DFT results

Q: What does revPBE give for PtSn4 (Ccce)?
A: The N(E) within ~0.2 eV of EF is 0.312 states/eV per atom.

Task: estimate the PBE result for ordered W₀.₅Mo₀.₅Si₂ (#12) (+2% (001) biaxial strain).
Answer: N(E) within ~0.2 eV of EF 0.105 states/eV per atom

Task: estimate the LAK result for Ru2Nb3N5 (R-3m).
Answer: N(E) within ~0.2 eV of EF 0.337 states/eV per atom

Task: estimate the PBE result for TaW2MoN4 (P-3m1).
Answer: N(E) within ~0.2 eV of EF 0.427 states/eV per atom

Task: estimate the PBE result for γ-ZrH.
Answer: N(E) within ~0.2 eV of EF 0.543 states/eV per atom and average Fermi velocity 3.532 10⁵ m/s

Q: What does LDA give for AgCu₂Sb (#216) (at 6 GPa)?
A: The N(E) within ~0.2 eV of EF is 0.322 states/eV per atom and the average Fermi velocity is 6.255 10⁵ m/s.

Q: What does r²SCAN give for TiTaNb₂N₄ (#156) (-3% (0001) biaxial strain)?
A: The N(E) within ~0.2 eV of EF is 0.222 states/eV per atom, the E_strain is 46.55 meV per atom and the half-trace of the in-plane stress tensor (compression negative) is -25.35 GPa.

Task: estimate the r2SCAN+rVV10 result for AuSbPCl (#156) (in the unit cell of AuSbAsCl) (remark: doubtful).
Answer: N(E) within ~0.2 eV of EF 0.354 states/eV per atom

Q: What does PBEsol give for Fe₃NiB₄ (#44)?
A: The N(E) within ~0.2 eV of EF is 0.534 states/eV per atom, the spin polarization ratio near the Fermi energy is -54.46 % and the maximum site-projected spin moment is 1.347 Bohr magnetons.

Experimentally, HfC (Fm-3m) has a shear modulus of 179 GPa (ceramic, 298 K, self-bonded sintered compact), a Young's modulus of 462 GPa (polycrystal, 298 K, C/Hf 0.967, adjusted to zero porosity), a C11 of 500 GPa (B1 NaCl, 298 K), a C12 of 114 GPa (B1 NaCl, 298 K) and a C44 of 180 GPa (B1 NaCl, 298 K).
Q: What does PBEsol give for rock-salt HfC (#225)?
A: The N(E) within ~0.2 eV of EF is 0.144 states/eV per atom, the GH is 193.5 GPa, the VRH Young's modulus is 463.4 GPa, the elastic modulus C11 is 547.1 GPa, the elastic modulus C12 is 109.3 GPa and the elastic modulus C44 is 178.2 GPa.

Q: What does LAK give for RuNi2Ga (Fm-3m)?
A: The N(E) within ~0.2 eV of EF is 0.670 states/eV per atom, the average Fermi velocity is 4.224 10⁵ m/s, the spin polarization ratio near the Fermi energy is -43.85 % and the maximum site-projected spin moment is 1.783 Bohr magnetons.

Q: What does r2SCAN+SOC give for Tl2BC2 (I4/mmm)?
A: The N(E) within ~0.2 eV of EF is 0.278 states/eV per atom.

Q: What does revPBE give for Zr2InS3 (P-3m1) (at 1.5 GPa)?
A: The N(E) within ~0.2 eV of EF is 0.461 states/eV per atom.

Q: What does r²SCAN give for NaCu₄S₃ (#123)?
A: The N(E) within ~0.2 eV of EF is 0.416 states/eV per atom.

Q: What does r2SCAN+rVV10 give for PbSi₃C₃Sn (#156) (+1.6% (0001) biaxial strain) (remark: doubtful: the k-mesh, or the interpolation on it, may be too coarse)?
A: The N(E) within ~0.2 eV of EF is 0.193 states/eV per atom.

Q: What does vdW-DF-C09 give for AgSn (#221) (in the unit cell of AgPb)?
A: The N(E) within ~0.2 eV of EF is 0.372 states/eV per atom, the average Fermi velocity is 11.50 10⁵ m/s, the elastic modulus C11 is 52.04 GPa and the elastic modulus C12 is 55.60 GPa.